First-principles data

monoclinic hafnium oxide, Hf-site Rh, +2 charge state, S = 3/2, symmetry close to C1 by r²SCAN on HSE06 geometries (remark: a lower, rearranged state exists) => summed spin population Σρ(Hf) -0.03 electrons, summed spin population Σρ(O) 1.92 electrons, summed spin population Σρ(Rh) 1.11 electrons
HfZrO4 (Pc), Y on Zr's site next to a vacancy of O, polar orthorhombic phase, Hf and Zr in alternate (001) planes, charge +2, spin 1/2, on the O site with 1 Hf and 2 Zr at a mean 2.11 Å, about C1 symmetry by HSE06 => summed spin population Σρ(Hf) -0.03 electrons, summed spin population Σρ(O) 1.04 electrons, summed spin population Σρ(Y) 0.00 electrons, summed spin population Σρ(Zr) -0.01 electrons